With DFT-LDA, we obtain for Ru2Ni4Al2C (P4/mmm) a density of states within about 0.4 eV of the Fermi level of 0.783 states/eV per atom.
With rSCAN, we obtain for ordered LaZr0.5Ti0.5Si (P-4m2, no. 115) a density of states within about 0.4 eV of the Fermi level of 1.128 states/eV per atom.
Calculations on Mo2NiPt (Pmm2, no. 25) (3 + 3 superlattice) with r²SCAN yield a density of states within about 0.4 eV of the Fermi level of 0.710 states/eV per atom.
With GGA-PBEsol, we obtain for CoNi2InSb (P-6m2, no. 187) a density of states within about 0.4 eV of the Fermi level of 0.834 states/eV per atom.